Calculated properties

N12 run on CsAgO₂ in Pmmm (remark: doubtful) finished: m_h* (harmonic average over directions) = 2.084 m0
PET-OMAD-S (machine-learned potential) run on ordered Cs₁.₅Rb₀.₅Te in P4̄m2 finished: E_f = -1.02 eV atom⁻¹